Simulation summary

## near-interface C_Si–H complex in the SiO2/4H-SiC(11-20) system, 2.3 Å deep in the 4H-SiC, measured from interface 1
TASK results
remark: one site in one model; the same calculation in HSE06 missed its lab check
transition level above valence band of 4H-SiC (0/-1): 2.47 eV